cesium calcium tin oxide Cs2CaSnO4 (P1)
functional: r²SCAN
heat of formation: -2.01 eV/atom

Mo2Co3Ag2 intermetallic (R3m)
functional: r²SCAN
heat of formation: 0.41 eV/atom